Q: What does HSE06 with spin-orbit coupling where it matters, at 300 K give for the bismuth indium selenide Bi2In2Se5 (R3m, #160) (carriers: holes)?
A: The HSE06 hole DOS mass is 0.21 mₑ.

Q: What does DFT-r2SCAN give for Li8Ag (I4/mmm)?
A: The volume is 18.8 Å³/atom.

Q: What does DFT-r2SCAN give for the (103) surface of scandium titanium nitride ScTi9N10 (P-1, #2)?
A: The γ_surf is 1.48 J m⁻².

Q: What does DFT-r2SCAN give for the magnesium titanium nitride MgTiN2 (R-3m, #166)?
A: The r2SCAN electronic dielectric constant is 9.99.